Q: What does LAK on r2SCAN geometries give for a Zn atom (bonded to 4 O at 1.94 to 2.07 Å) in amorphous In-Zn oxide (In:Zn = 1:2) (defect-free, quenched sample 2) (remark: such values missed their lab check; a learned potential made the glass)?
A: The electric quadrupole interaction constant C_Q(⁶⁷Zn) is -19.6 MHz.